First-principles data

Compound & Symmetry & Case & Functional & Conduction-band effective mass [m₀] \\
\hline
ordered Mg$_{0.5}$Cd$_{0.25}$Zn$_{0.25}$S & Pm, no. 6 & +2.25% (010) biaxial strain & DFT (PBEsol) & 0.18 \\